* ordered Mg0.5Zn0.5Al2S4 (No. 216): DFT-PBEsol average volume per atom 18.2 A^3/atom
* Hg3SSeTe (No. 156): Stillinger-Weber (force field) bulk modulus 51 GPa
* AlSb, 2D sheet, ε_yy = +1.5%, other strain components zero, y in-plane and ⊥ shortest lattice vector: DFT-PBEsol mean nearest-neighbor separation 2.794 Å, vertical height h between the lowest and highest atoms 5.899 Å, shortest Al–X distance (X in the first shell) 2.777 Å, longest Al bond length in the first coordination shell 2.812 Å
* C5Si7 (P3m1), at 6 GPa: DFT-PBEsol (remark: doubtful: the k-mesh, or the interpolation on it, may be too coarse) DOS near E_F (about ±0.4 eV) 0.215 states/eV per atom